First-principles data

With r²SCAN, we obtain for a (0001)-oriented surface of barium chromium oxide (Ba₅Cr₅O₁₄) (P-3m1, no. 164) (BaO (out of BaO₂) termination above Cr and, on the other side, O (out of BaO₂) termination above Cr) a mean surface energy of 1.03 J/m² and a mean tensile surface stress averaged over directions of -0.2 N/m.
Calculations on the (010) surface of HoPt2Si (Pnma) (ending in half a plane of Pt over Pt and, on the other side, ending in half a plane of Pt over HoSi) with r²SCAN yield a mean surface energy of 1.93 J/m² and a mean tensile surface stress averaged over directions of -0.1 N/m.
Calculations on the (20-1) Cu₃AsSe₃S surface (Cm, no. 8) (Cu₂SeS termination above AsSe₂ and, on the other side, Cu termination above AsSe₂) with r²SCAN yield a mean surface energy of 0.31 J/m² and a mean tensile surface stress averaged over directions of 0.7 N/m.
Calculations on a (001)-oriented surface of hafnium tantalum carbide (HfTaC₂) (P4/mmm, no. 123) (TaC termination above HfC and, on the other side, HfC termination above TaC) with r²SCAN yield a mean surface energy of 1.85 J/m² and a mean tensile surface stress averaged over directions of 3.5 N/m.